r2SCAN+rVV10 run on amorphous Si3N4 with 4.3 NH2 and 4.3 NH per nm², hydridodimethylaluminium adsorbed, 1.16 nm² cell (remark: not checked against measurements; one patch of a glass that a learned potential made; the slab has a lower form) finished: molecular adsorption energy (negative if bound) = -1.87 eV
rev-vdW-DF2//r2SCAN+rVV10 run on a-Al2O3 with a surface OH coverage of 7.2 per nm², tricarbonyl(trimethylenemethane)ruthenium adsorbed on a full inhibitor layer of acetylacetone (enol) (bound by Hacac + OH* → C5H7O2* + H2O; 3.6 per nm²), 1.11 nm² cell (remark: not checked against measurements; one patch of a glass that a learned potential made; the slab has a lower form) finished: molecular adsorption energy (negative if bound) = -0.50 eV